First-principles data

GGA-PBEsol gives AlGaV2Se8 [C2] a mixing energy relative to GaVSe₄ and AlVSe₄ in the I4̄ structure of -0.165 meV per atom.